DFT results

Calculations on a Zn atom (bonded to 4 O; to 5 O without the defect; 2.38 Å from the defect) at an O vacancy (charge +2; the missing O was bonded to 2 In, 1 Ga and 1 Zn; nearest metals Ga at 2.2 Å, Zn at 2.4 Å, In at 2.4 Å, In at 3.0 Å and Zn at 3.4 Å) in non-crystalline InGaZnO₄ with r²SCAN (remark: such values missed their lab check; a learned potential made the glass) yield a quadrupole coupling C_Q of ⁶⁷Zn of -20.0 MHz and a field-gradient asymmetry η of 0.87.